Calculated properties

N12-SX run on scandium gold oxide (Sc3AuO6) [P-1], (100) face, film thickness 9.6 Å finished: ionization potential = 6.52 eV
LDA run on InGa3N2As2 [R3m], (11-20) face, film thickness 7.2 Å finished: ionization potential = 5.05 eV